DFT results

MS-B86bl predicts that PdAuSi4 (P4/mmm) has a density of electronic states g(E) within roughly 0.2 eV on either side of the Fermi level of 0.463 states/eV per atom.
LDA predicts that Rh2Pt7 (Fmmm) has a density of electronic states g(E) within roughly 0.2 eV on either side of the Fermi level of 1.886 states/eV per atom.
PBEsol gives the Pt-Ag-Au-Ga compound Pt2AgAuGa4 (Pm, No. 6) (under biaxial strain of -1% in the (010) plane) a density of electronic states g(E) within roughly 0.2 eV on either side of the Fermi level of 0.282 states/eV per atom, an energy relative to the unstrained structure of 1.351 meV/atom and an average in-plane stress (σ_xx + σ_yy)/2 (tensile > 0) of -1.243 GPa.
MS0 predicts that Mg4YSe5 (magnesium yttrium selenide) (I4/mmm, No. 139) has a density of electronic states g(E) within roughly 0.2 eV on either side of the Fermi level of 0.198 states/eV per atom.